DFT results

La₃ScNi₈ in R3m was studied in DFT-r2SCAN, where its colour CIELAB (L*) equals 80, its colour CIELAB (a*) equals 0.00, its colour CIELAB (b*) equals 1 and its colour CIELAB (C*) equals 1.
Within DFT-r2SCAN, Hf₄MoC₃N₂ in R3̄m is found to have a states at the Fermi level of 0.22 per eV per atom.
YSc₂Cu₃ in P4/mmm was studied in DFT-r2SCAN, where its reflectance (450 nm) equals 30 %, its reflectance (550 nm) equals 41 %, its reflectance (633 nm) equals 45 % and its reflectance (650 nm) equals 48 %.
Within r2SCAN+U, La₂CuFeO₆ in C2/m is found to have an electrons per atom (filled shells, Fe 3d) of 5.6, a band centre from the valence band top (filled shells, Fe 3d) of -5.90 eV, an electrons per atom (filled shells, O 2p) of 4.9 and a band centre from the valence band top (filled shells, O 2p) of -2.89 eV.
Ca2YCu9 in R-3m was studied in DFT-r2SCAN, where its volume equals 15.7 Å³ per atom.
Within r2SCAN+U, YCr4Cm3O12 in Pm is found to have an electrons per atom (filled shells, Y 4d) of 1.1, a band centre from the valence band top (filled shells, Y 4d) of -3.78 eV, an electrons per atom (filled shells, Cr 3d) of 4.1, a band centre from the valence band top (filled shells, Cr 3d) of -2.40 eV, an electrons per atom (filled shells, Cm 6d) of 1.2 and a band centre from the valence band top (filled shells, Cm 6d) of -3.85 eV.
Within r2SCAN+rVV10, recoil-free γ-ray resonance absorption by antimony-121 in Ba₄Sb₃ in I4̄3d is found to have an isomer shift against InSb (Sb) of 0.75 mm/s, a quadrupole coupling (Sb) of -0.95 mm/s, a field gradient Vzz (Sb) of 2.17 ×10²¹ V/m² and a field gradient's asymmetry (Sb) of 0.00.
Within DFT-r2SCAN, La₂RhSn₂ in C2/m is found to have a theoretical band gap with spin-orbit coupling of 0.00 eV.
Within DFT-r2SCAN, Sr₂CaPt₇Si₂ in R3̄m is found to have a plasma frequency of 4.51 eV, a rms Fermi velocity of 6.80 ×10⁵ m/s, a resistivity times mean free path of 17.2 ×10⁻¹⁶ Ω m², a lowest plasma frequency of 3.49 eV, a highest plasma frequency of 6.06 eV and a resistivity times mean free path along best axis of 10.2 ×10⁻¹⁶ Ω m².
MgRhGe₂ in Cmcm was studied in DFT-r2SCAN, where its interband ε2 (0.5 eV) equals 47, its interband ε2 (0.75 eV) equals 33, its interband ε2 (1 eV) equals 22, its interband ε2 (1.25 eV) equals 23, its interband ε2 (1.5 eV) equals 27 and its interband ε2 (2 eV) equals 21.
La₃Cr₂CmV₂O₁₂ in Pmm2 was studied in r2SCAN+U, where its electron mass (along a) equals 1.4 m_e, its electron mass (along b) equals 2.0 m_e and its electron mass (along c) equals 23 m_e.
Within r2SCAN+rVV10 shifted to the HSE06 gap, PbAm3I8 in P3m1 is found to have a theoretical onset above band gap of 0.26 eV, an onset of direct absorption at 10 per μm of 1.86 eV, a direct absorption at 589 nm of 12 per μm and an efficiency of an ideal solar cell 0.5 μm thick by direct absorption of 24.0 %.
Within DFT-r2SCAN, La₂RhAl₇ in P4̄m2 is found to have a mean Bader basin volume (La) of 23.2 Å³, a mean Bader basin volume (Rh) of 28.8 Å³ and a mean Bader basin volume (Al) of 18.4 Å³.
Within DFT-HSE06, Rb₃(B₁₂H₁₂)I in R3̄m is found to have a theoretical band gap of 5.79 eV.
Hf₂ZrNi₂Pt₂As₄ in Pm was studied in DFT-r2SCAN (remark: metallic, and in good metals electrons carry most of the heat), where its bulk over shear modulus equals 2.35, its longitudinal sound speed equals 4.44 km/s, its transverse sound speed equals 2.31 km/s, its mean sound speed equals 2.59 km/s, its Debye temperature equals 300 K and its minimum lattice thermal conductivity equals 0.76 W/(m K).
LiCuUS₃ in Cmcm was studied in DFT-r2SCAN, where its sizes of spin moments (with spin-orbit coupling, U) equals 1.82 μB and its net spin moment (with spin-orbit coupling) equals 1.89 μB per formula unit.